DFT results

## (101) face of alpha-cristobalite SiO₂ carrying 4.9 hydroxyls per square nanometre as single silanols, N atom (in C10H25HfN2O; bonded to 2 C and Hf; one of 2 alike) of the adsorbed product of the step O-Hf(NEtMe)3* + tBuOH → O-Hf(NEtMe)2(OtBu)* + HNEtMe (earlier: Hf(NEtMe)4 binds at O-H and loses NEtMe as HNEtMe), surface coverage 0.61 nm⁻²
r2SCAN+rVV10 results
remark: the product may have lower forms
shortest N–C bond length: 1.44 Å
longest N–C bond: 1.46 Å
N-Hf bond distance: 2.02 Å
vertical offset Δz from the highest non-H atom of the pre-adsorption surface: 2.7 Å

## bare non-crystalline InGaZnO₄, N atom (in C6H16NSi; bonded to 2 C and Si, and to Ga of the surface) of reacted SiH3(NiPr2) (split into C6H16NSi (on Ga and O) and H (on Zn)), surface coverage 0.86 nm⁻²
r2SCAN+rVV10 results
remark: one small patch, and a learned potential made the glass; other products may be lower
shortest N–C bond length: 1.54 Å
longest N–C bond: 1.55 Å
N-Si bond distance: 1.85 Å
d(N–Ga_surf): 2.03 Å
vertical offset Δz from the highest non-H atom of the pre-adsorption surface: 0.6 Å

## hydroxylated monoclinic HfO₂(1̄11) surface (2.3 terminal OH/nm², 2.3 bridging OH/nm²), N atom (in C7H12HfNO; bonded to 2 C and Hf, and to Hf of the surface) of the adsorbed product of the step O-Hf(C5H5)(NMe2)2* + H2O → O-Hf(C5H5)(NMe2)(OH)* + HNMe2 (earlier: HfCp(NMe2)3 binds at O-H and loses NMe2 as HNMe2), surface coverage 0.76 nm⁻²
r2SCAN+rVV10 results
remark: the product may have lower forms
shortest N–C bond length: 1.47 Å
longest N–C bond: 1.48 Å
N-Hf bond distance: 2.19 Å
d(N–Hf_surf): 2.42 Å
vertical offset Δz from the highest non-H atom of the pre-adsorption surface: 0.7 Å

## bare (1̄11) surface of monoclinic ZrO₂, N atom (bonded to 2 C and Hf; one of 2 alike) of intact adsorbed Hf(NMe2)4, surface coverage 0.75 nm⁻²
r2SCAN+rVV10 results
shortest N–C bond length: 1.44 Å
longest N–C bond: 1.45 Å
N-Hf bond distance: 2.07 Å
vertical offset Δz from the highest non-H atom of the pre-adsorption surface: 2.7 Å

## Mo(110), with half a layer of O in threefold hollows (2×1), N atom (in C2H6N; bonded to 2 C, and to 2 Mo of the surface) of reacted ZrCp(NMe2)3 (split into C9H17N2Zr (on Mo and O) and C2H6N (on Mo)), coverage 0.89 per nm²
r2SCAN+rVV10 results
remark: other products may be lower
shortest N–C bond length: 1.45 Å
longest N–C bond: 1.47 Å
shortest N–Mo_surf bond distance: 2.13 Å
longest N–Mo(surf) bond length: 2.21 Å
vertical offset Δz from the highest non-H atom of the pre-adsorption surface: 0.7 Å

## bare CoSi2(111), ending in a Si-Co-Si trilayer, N atom (bonded to 2 C and Si) of intact adsorbed SiH(NMe2)3, coverage 0.91 per nm²
r2SCAN+rVV10 results
remark: at best metastable, as a reacted form is lower
shortest N–C bond length: 1.45 Å
longest N–C bond: 1.46 Å
N-Si bond distance: 1.71 Å
vertical offset Δz from the highest non-H atom of the pre-adsorption surface: 4.4 Å